{"formula": "ZrOTe", "sg": "P4/nmm", "case": "temperature: 900, bands: hse06, doping: 21", "xc": "Boltzmann transport at a constant relaxation time (r2SCAN's bands fitted to HSE06's, with spin-orbit coupling)", "Seebeck coefficient with 10²¹ holes per cm³ at 900 K from the bands alone [μV/K]": 130, "conductivity mass with 10²¹ holes per cm³ at 900 K [mₑ]": 0.61, "complexity factor with 10²¹ holes per cm³ at 900 K": 4.5, "peak power factor with holes at 900 K for 10 fs [μW/(cm K²)]": 78.0, "peak power factor with holes at 900 K for 10 fs along the best axis [μW/(cm K²)]": 112.4, "ratio of the best axis's peak power factor with holes at 900 K to the worst axis's at that doping": 9.8}